compound & space group & system & theory & remark & result \\
\hline
In4GaAlSb6 & P3m1 & Sn-for-In substitution (Sn_In) (site 2 of 4), 6.25% Sn & HSE06 & - & computed HOMO-LUMO energy gap ΔEHL 0.000 eV \\
SrCl4 & P-1 & Te-for-Cl substitution (Te_Cl) (site 3 of 4), 1 in 24 & PBEsol0 & - & computed HOMO-LUMO energy gap ΔEHL 2.233 eV; net spin magnetic moment per cell 1 μB; largest single-site spin moment (m_max) 0.614 μB \\
hexagonal lanthanum sesquioxide & - & Eu-for-La substitution (Eu_La), 1 in 18 & HSE06 & - & computed HOMO-LUMO energy gap ΔEHL 3.359 eV; net spin magnetic moment per cell 6 μB; largest single-site spin moment (m_max) 5.965 μB \\
epsilon-indium(II) selenide & P-6m2 & Al-for-Se substitution (Al_Se) (site 1 of 2), 1 in 16 & r2SCAN+D3(BJ)-ATM & doubtful: the moment doesn't fit the electron count, so bands are partly filled on this k-mesh & computed HOMO-LUMO energy gap ΔEHL 0.000 eV \\
Pb4SnS3Se2 & Imm2 & neutral Sn-on-S antisite defect (Sn_S) (site 3 of 3), 30-atom cell & r2SCAN & - & computed HOMO-LUMO energy gap ΔEHL 0.000 eV \\
Ba4Ti3O10 & Fmm2 & H-for-O substitution (H_O) (site 2 of 4), 1 in 20 & HSE06 & - & computed HOMO-LUMO energy gap ΔEHL 0.000 eV \\
α-diarsenic tritelluride & C2/m & Re-for-Te substitution (Re_Te) (site 1 of 3), 1 in 18 & MS1 & - & computed HOMO-LUMO energy gap ΔEHL 0.000 eV \\
In5GaP3As3 & Pmm2 & neutral vacancy on the In sublattice (V_In) (site 4 of 5), 24-atom cell & PBEsol & - & computed HOMO-LUMO energy gap ΔEHL 0.000 eV \\
In4NP2As & P1 & Fe substituting for In (site 3 of 4), 1 in 16 & mBEEF & doubtful: the moment doesn't fit the electron count, so bands are partly filled on this k-mesh & computed HOMO-LUMO energy gap ΔEHL 0.000 eV \\
BeZn3Se4 & P-43m & Sb substituting for Zn, 1 in 12 & HSE06 & - & computed HOMO-LUMO energy gap ΔEHL 1.052 eV; net spin magnetic moment per cell 1 μB; largest single-site spin moment (m_max) 0.337 μB \\
Sn5Ge4Si7 & Pm & - & r2SCAN & - & computed HOMO-LUMO energy gap ΔEHL 0.000 eV \\
ZrSnSe4 & P2_1/m & Bi-for-Sn substitution (Bi_Sn), 1 in 6 & LDA & - & computed HOMO-LUMO energy gap ΔEHL 0.000 eV \\
BiTeO4 & Cc & neutral vacancy on the Te sublattice (V_Te) (3-fold site), 24-atom cell & evGW0@PBEsol & - & computed HOMO-LUMO energy gap ΔEHL 1.441 eV \\
BaTa6O16 & Amm2 & Ru-for-Ta substitution (Ru_Ta) (site 4 of 4), 16.7% Ru & BEEF-vdW & doubtful: the moment doesn't fit the electron count, so bands are partly filled on this k-mesh & computed HOMO-LUMO energy gap ΔEHL 0.000 eV \\
In5P2AsSb2 & Cm & - & r2SCAN & - & computed HOMO-LUMO energy gap ΔEHL 0.000 eV \\
In5Ga2P6As & R3m & Zn substituting for Ga (next to 4 P), 1 in 6 & PBEsol+D3(BJ) & - & computed HOMO-LUMO energy gap ΔEHL 0.000 eV \\
TaAs2 (tantalum diarsenide) & C2/m & Al-for-As substitution (Al_As) (8-fold site), 1 in 32 & N12 & - & computed HOMO-LUMO energy gap ΔEHL 0.000 eV \\
In4Ga3As6Sb & R3m & neutral vacancy on the Ga sublattice (V_Ga) (next to 3 As and 1 Sb), 42-atom cell & LDA & - & computed HOMO-LUMO energy gap ΔEHL 0.000 eV \\
HfTiZn2 & P4/mmm & neutral Ti-on-Hf antisite defect (Ti_Hf), 32-atom cell & HSE06 & - & computed HOMO-LUMO energy gap ΔEHL 0.000 eV \\
M'-type yttrium orthotantalate & - & Rh-for-Ta substitution (Rh_Ta), 1 in 4 & HSE06 & - & computed HOMO-LUMO energy gap ΔEHL 1.719 eV; net spin magnetic moment per cell 2 μB; largest single-site spin moment (m_max) 0.982 μB \\
In7GaP8 & Cm & Ge-for-P substitution (Ge_P) (site 5 of 8), 1 in 16 & WC & - & computed HOMO-LUMO energy gap ΔEHL 0.000 eV \\
RbNaCuAs & P21/m & neutral Cu-on-As antisite, 32-atom cell & HSE06 & - & computed HOMO-LUMO energy gap ΔEHL 0.455 eV \\
stannite Cu2CdSiTe4 & I-42m & As-for-Cd substitution (As_Cd), 1 in 4 & PBEsol & - & computed HOMO-LUMO energy gap ΔEHL 0.000 eV \\
In3PAsSb & P-4m2 & neutral P interstitial, 24-atom cell & r2SCAN & - & computed HOMO-LUMO energy gap ΔEHL 0.000 eV \\